According to DFT-LDA, WRu2Ga [P4/mmm, no. 123] has a N(E) within ~0.2 eV of EF of 0.607 states/eV per atom and a mean Fermi speed of 4.835 10⁵ m/s.

At the HSE06 hybrid DFT level, an ordered InP0.8Sb0.2(100) slab [Imm2, no. 44] (8.5 Å film) shows a calculated minimum vertical band gap of 1.821 eV.

According to GGA-PBEsol, a Sc2ZrPd(110) slab [P4/mmm, no. 123] (7.0 Å film) has a surface energy per unit area of 1.42 J/m^2.

At the r2SCAN+rVV10 level, Mo substituting for Sn in IrSn [P-3m1] (1 in 18) shows a N(E) within ~0.4 eV of EF of 0.398 states/eV per atom.

According to HISS+SOC, a FrCdI3(110) slab [C2/m, no. 12] (17.4 Å film) has a calculated minimum vertical band gap of 4.006 eV.

At the r2SCAN+SOC level, a Ti2Ge(001) slab [I4/mmm, no. 139] (21.4 Å film) shows a surface energy per unit area of 1.63 J/m^2.

According to HSE06 hybrid DFT, Fe2Ge8As3P5 [P1] has a threshold energy for strong absorption (10 per micrometer) of 2.708 eV, a reflectance (589 nm) of 37.99 %, a refractive index n (λ = 589 nm) of 4.214, a refractive index n (λ = 193 nm) of 2.328 and an extinction coefficient k at 193 nm of 3.421.

At the HSE03 level, monoclinic ScOF [P21/c] shows a calculated energy gap of 6.07 eV.

According to BEEF-vdW, a Ti5MnPt6(001) slab [Immm, no. 71] (5.9 Å film) (remark: doubtful) has a work function of 4.52 eV.

According to SevenNet-l3i5 (machine-learned potential), an InAl4N2P3(11-20) slab [R3m, no. 160] (5.5 Å film) has a surface energy per unit area of 0.72 J/m^2.

At the HSE06 hybrid DFT level, the (100) surface of HfCoPt2 [I4/mmm] (7.8 Å film) shows a net magnetic moment μ of 0.35 Bohr magnetons per atom.

According to DFT-LDA, substitutional germanium on the gallium site (site 1 of 3) in InGa3Te3Se [P3m1, no. 156] (1 in 12) has a calculated largest energy gap near the Fermi level of 0.348 eV and a calculated energy separation between the highest filled and lowest empty states of 0.000 eV.

According to r2SCAN meta-GGA, a CaAg2Ga(100) slab [Pnma, no. 62] (3.9 Å film) (remark: doubtful) has a N(E) within ~0.2 eV of EF of 0.481 states/eV per atom.

At the r2SCAN+rVV10 level, ZrTiSnS6 [P3m1, no. 156] shows a calculated largest energy gap near the Fermi level of 0.682 eV and a calculated energy separation between the highest filled and lowest empty states of 0.682 eV.

According to vdW-DF-C09, substitutional lanthanum on the barium site in Ba2ZrFeO6 [Fm-3m, no. 225] (1 in 6) (remark: doubtful: it includes the strain energy of another functional's geometry) has a substitutional energy of -1.61 eV.

According to r2SCAN meta-GGA, the (010) surface of BeZnS2 [Pmc21] (18.8 Å film) has a calculated minimum vertical band gap of 3.734 eV.